Crystal	Space group	Case	Theory	Remark	Result
SiH2Br2 on Si-terminated ZrSi2(021) (cell axes c < a < b)	-	-	optB88-vdW//rev-vdW-DF2	the same calculation in rev-vdW-DF2 missed its lab check on binding energies	harmonic-oscillator adsorption free energy at 10 Pa, 200 °C 0.68 eV; harmonic-oscillator adsorption free energy at 10 Pa, 300 °C 0.94 eV; harmonic-oscillator adsorption free energy at 10 Pa, 400 °C 1.18 eV
amorphous InGaZnO4 bearing 6.9 OH groups per square nanometer	-	surface Ga atom (bonded to 3 O, and to N of the adsorbate; 1.1 Å below the adsorbate-free surface's top heavy atom) beside the adsorbed product of the step O-Zr(C5H5)(NMe2)2* + H2O → O-Zr(C5H5)(NMe2)(OH)* + HNMe2 (earlier: ZrCp(NMe2)3 binds at O-H and loses NMe2 as HNMe2), adsorbate coverage of 0.86 per nm²	HSE06 ΔSCF on r²SCAN+rVV10 geometries	its lab check passed, but had no case like this; one small patch, and a learned potential made the glass; the surface is metastable, as it has a lower form; its calibration, in a metal, may not carry over; the product may have lower forms	Ga 2p3/2 BE (vs. E_vac of the adsorbate-free surface, one-point calibration to experiment) 1122.05 eV
isolated Co atom on the clean (10-10) surface of wurtzite-phase ZnO	-	-	transition-state theory on HSE06//r²SCAN+rVV10 with r²SCAN+rVV10's prefactor	the same calculation in r2SCAN+rVV10 missed its lab check on barriers; functionals disagree on its spin	single-path hopping rate in the second most favorable direction at 25 °C 1.3e-10 s⁻¹; single-path hopping rate in the second most favorable direction at 100 °C 4.5e-06 s⁻¹; single-path hopping rate in the second most favorable direction at 250 °C 0.65 s⁻¹; single-path hopping rate in the second most favorable direction at 400 °C 480 s⁻¹
rutile TiO2	P42/mnm	Ir on Ti's site, net spin 2 μB at charge +1 and 1 μB at charge 0	DD-r²SCAN	depends on the cell's size; the host also self-traps holes; such values missed their lab check	FWHM at 0 K of the luminescence from hole capture by a centre of charge 0 0.45 eV
α-cristobalite SiO2(101) with single silanols (one OH per surface Si) at 4.9 per nm²	-	reaction O-Mn(EtCp)* + H2O + H2O → O-Mn(OH)* + EtCpH + H2O (co-reactant's ligand exchange; following O-H* + Mn(EtCp)2 → O-Mn(EtCp)* + EtCpH; the grafted Mn is bonded to one O and one OH of the surface), cell cross-section 1.63 nm² parallel to the surface	transition-state theory on r²SCAN+rVV10	this method missed its lab check on barriers; the products lie above the transition state	log₁₀ of the first-order rate constant for reaction from the adsorbed state, in s⁻¹, at 100 °C 0.1; log₁₀ of the first-order rate constant for reaction from the adsorbed state, in s⁻¹, at 200 °C 2.6; log₁₀ of the first-order rate constant for reaction from the adsorbed state, in s⁻¹, at 300 °C 4.3; log₁₀ of the first-order rate constant for reaction from the adsorbed state, in s⁻¹, at 400 °C 5.4
hydroxylated rutile SnO2(110), with 4.7 terminal OH and 4.7 bridging OH per nm²	-	C atom (in C2H6GaO; bonded to 2 H, C and Ga) of the adsorbed product of the step O-GaEt2* + H2O → O-GaEt(OH)* + C2H6 (earlier: GaEt3 binds at O-H and loses Et as C2H6), coverage 0.78 per nm²	r²SCAN+rVV10	the product may have lower forms	bond length d(C-H) 1.09 Å; bond length d(C-C) 1.53 Å; bond length d(C-Ga) 1.95 Å; z coordinate relative to the highest non-hydrogen atom of the slab without adsorbate 2.2 Å
amorphous indium gallium zinc oxide with an atomic ratio of In:Ga:Zn = 10:1:1	-	In atom (with a share of the trapped electrons; neighbours O at 2.16, 2.18 and 2.19 Å; nearest metal In at 3.20 Å; 1.82 Å from the defect) at an O vacancy (charge 0; the missing O was bonded to 4 In; nearest metals In at 1.8 Å, In at 2.0 Å, In at 2.4 Å, In at 2.7 Å and In at 3.9 Å)	LAK on r²SCAN geometries	such values missed their lab check, which had only other elements; a learned potential made the glass	¹¹⁵In C_Q -322 MHz; EFG asymmetry parameter η 0.47
YCl3 + Si2Cl6 → Y(SiCl3)Cl2 + SiCl4 (silylation, gas phase)	-	-	transition-state theory with Eckart tunneling on PW6B95-D3(BJ)//ωB97X-D3(BJ)	not checked against measurements	decadic logarithm of the reaction rate constant in cm³ per molecule per second at 100 °C in the high-pressure limit -21.8; decadic logarithm of the reaction rate constant in cm³ per molecule per second at 200 °C in the high-pressure limit -20.4; decadic logarithm of the reaction rate constant in cm³ per molecule per second at 300 °C in the high-pressure limit -19.5; decadic logarithm of the reaction rate constant in cm³ per molecule per second at 400 °C in the high-pressure limit -18.8